First-principles data

With DFT (LDA), we obtain for tetragonal FeAlSn in I4mm, tetragonal (+2.25% biaxial strain parallel to (001)) a local orbital moment on the most magnetic species of 0.054 μ_B, a ΔE vs. the undeformed cell of 6.287 meV per atom and a ⟨σ<sub>∥</sub>⟩ (tension positive) of 3.248 GPa.
Calculations on orthorhombic TaMnIrNi in Pmmm, orthorhombic (at the lattice parameters of VMnIrNi) with DFT-PBEsol yield a local orbital moment on the most magnetic species of 0.019 μ_B.
With DFT-PBEsol, we obtain for cubic MnTe (manganese monotelluride) in F-43m, cubic (+1.5% biaxial strain parallel to (111)) a local orbital moment on the most magnetic species of 0.029 μ_B, a ΔE vs. the undeformed cell of 1.856 meV per atom and a ⟨σ<sub>∥</sub>⟩ (tension positive) of 0.799 GPa.
Calculations on orthorhombic MnV<sub>2</sub>B<sub>4</sub> in Immm, orthorhombic with r²SCAN+rVV10 (remark: doubtful) yield a local orbital moment on the most magnetic species of -0.003 μ_B.
Calculations on XA-type Fe<sub>2</sub>CoSi (+2% biaxial strain parallel to (001)) with DFT (LDA) yield a local orbital moment on the most magnetic species of 0.027 μ_B, a ΔE vs. the undeformed cell of 6.502 meV per atom and a ⟨σ<sub>∥</sub>⟩ (tension positive) of 5.589 GPa.
With DFT (LDA), we obtain for Heusler MnCo<sub>2</sub>Ge (-1.5% biaxial strain parallel to (001)) a local orbital moment on the most magnetic species of 0.018 μ_B, a ΔE vs. the undeformed cell of 4.384 meV per atom and a ⟨σ<sub>∥</sub>⟩ (tension positive) of -3.970 GPa.
Calculations on tetragonal MnCdAl<sub>2</sub> in I4/mmm, tetragonal (at the lattice parameters of MnGaAl<sub>2</sub>) with DFT-PBEsol yield a local orbital moment on the most magnetic species of 0.029 μ_B.
With rVV10, we obtain for tetragonal FeRh<sub>4</sub>ZnSn<sub>2</sub> in P4/mmm, tetragonal (remark: not the ground state) a local orbital moment on the most magnetic species of 0.102 μ_B, a polycrystalline Poisson's ratio ν (Hill average) of 0.346, a speed of sound (longitudinal, polycrystalline) of 4.885 km s⁻¹, a transverse sound velocity v<sub>t</sub> of the polycrystalline aggregate of 2.369 km s⁻¹ and a Debye temperature from elastic wave velocities of 316.6 K.
Calculations on FeCoAl in I4mm (on the lattice of FeCoGa) with DFT-r2SCAN (remark: doubtful) yield a local orbital moment on the most magnetic species of 0.057 μ_B.
Calculations on hexagonal LaFe<sub>2</sub>Ga in P6<sub>3</sub>/mmc, hexagonal with DFT-r2SCAN (remark: doubtful) yield a local orbital moment on the most magnetic species of 0.055 μ_B.
Calculations on tetragonal NbCo<sub>3</sub> in I4/mmm, tetragonal (at p = 3 GPa) with DFT-PBEsol yield a local orbital moment on the most magnetic species of 0.032 μ_B.